DFT results

crystal	symmetry	method	result
Pt2ZnAl2	P-3m1	DFT (r2SCAN)	D(EF) with spin-orbit interaction 0.30 per eV per atom; atomization energy per atom with SOC 4.67 eV per atom
rhombohedral YPt4ZnAl2	No. 166	DFT (r2SCAN)	Y 4d orbital occupancy per atom 1.9; mean energy of the filled yttrium 4d states measured from the Fermi level -2.29 eV; Pt 5d orbital occupancy per atom 9.1; mean energy of the filled platinum 5d states measured from the Fermi level -3.58 eV; Zn 3d orbital occupancy per atom 10; mean energy of the filled zinc 3d states measured from the Fermi level -7.61 eV
orthorhombic Zr2Zn3Ga	No. 69	DFT (r2SCAN)	shortest Zn–Zn distance 2.45 angstrom; Zn–Ga nearest-neighbor distance 2.47 angstrom; Zr–Zn nearest-neighbor distance 2.93 angstrom; Zr–Ga nearest-neighbor distance 2.95 angstrom
tetragonal SrEuAg2Te2F2	No. 99	hybrid DFT (HSE06)	theoretical bandgap 2.05 eV